Computed values

Pt$_2$Co$_3$Fe$_5$ (P4/mmm), -1% (001) biaxial strain | PW91 | net spin moment 2.0 μB per atom
tungsten mononitride (P6$_3$mc) | PET-MAD-S 1.6 (machine-learned potential) | elastic modulus C$_{44}$ 57.19 GPa | Poisson's ratio from the Hill-averaged bulk and shear moduli 0.358 | polycrystalline longitudinal elastic wave velocity v$_l$ 5.169 km/s | transverse acoustic velocity v$_T$ in polycrystalline form 2.428 km/s | Debye temperature from elastic wave velocities 356.9 K
PbMgSSe (P3m1) | DFT (PBE) | theoretical lowest direct bandgap 1.032 eV
TaSbO5 (I4mm) | DFT (PBE) | theoretical lowest direct bandgap 2.122 eV